transition-state theory on optB88-vdW//r2SCAN+rVV10 run on clean W(110), reaction [C6H12BO2]* + HfCl4 → Cl* + [C6H12BO2]HfCl3* at a full inhibitor layer of pinacolborane (bound by HBpin → BC6H12O2* + ½ H2; 2.7 per nm²), surface cell area 1.48 nm², p = 10 Pa (remark: not checked against measurements; from a constrained structure, not a true saddle; the top may be a constrained point on the way into the layer; with estimated vibrations) finished: log10 of the surface reaction rate constant relative to the adsorbed state, k in s⁻¹, T = 250 °C = -11.4